| compound | theory | log₁₀(ρ<sub>c</sub> in Ω·cm²) |
|---|---|---|
| B substituting for Si in plane 3 (site 2, 4 Si neighbors) at the a-Ti<sub>0.50</sub>Si<sub>0.50</sub>/Si interface, sample 10 | a tunnelling model on r²SCAN (VASP, relaxed) | -9.21 |
| B for Ge in plane 1 (site 6, with 1 Ti, 1 Ge and 2 Si as neighbours) at a contact of amorphous Ti0.50(Si,Ge)0.50 on Si0.5Ge0.5, wide sample 6 | a tunnelling model on r²SCAN (VASP, relaxed) | -9.17 |
| P_Si at the a-Ti<sub>0.62</sub>(Si,Ge)0.38/Si<sub>0.5</sub>Ge<sub>0.5</sub> contact (sample 1, plane 4, site 1, neighbours: 2 Ge, 2 Si) | a tunnelling model on r²SCAN (VASP, unrelaxed, k points: 4) | -9.47 |